First-principles data

Compound  Space group  System  Theory  Remark  Result
ZnTe  F-43m  H on Te's site, charge +1, H relaxed off the site, like an interstitial beside a vacancy, no free-carrier scattering, 1e20 defects/cm³  HSE06 (partly with r²SCAN force constants) + T-matrix and Boltzmann transport  the same calculation in r2SCAN missed its lab check on dopants that give free carriers  mean phonon-defect scattering rate from the mass change alone (0.5 THz) 0.083 ns⁻¹; mean phonon-defect scattering rate from the mass change alone (1 THz) 1.4 ns⁻¹; mean phonon-defect scattering rate from the mass change alone (1.5 THz) 9.3 ns⁻¹; mean phonon-defect scattering rate from the mass change alone (2 THz) 36 ns⁻¹
InSb (F-43m) with Be on 3.12% of the In sites (4.5×10²⁰ cm⁻³)  -  periodic array of neutral dopants, at the undoped r2SCAN+rVV10 lattice, no spin-orbit coupling  TASK on r²SCAN geometries  not checked against measurements  band velocity relative to the undoped band's (corrected for the array's band folding, at the Fermi surface) 0.98; spectral weight kept by the unfolded band (at the Fermi surface) 98 %; share of the band on Be (at the Fermi surface) 0.3 %; share of the band on the replaced atom before doping (at the Fermi surface) 0.6 %